Task: estimate the PBEsol result for monoclinic Ir2Al9 (P2_1/c) (relaxed using the r2SCAN functional, a the shortest axis and c the longest).
Answer: ρ_0λ from the directionally averaged conductivity in the constant-mean-free-path approximation 29.1 ×10⁻¹⁶ Ω m²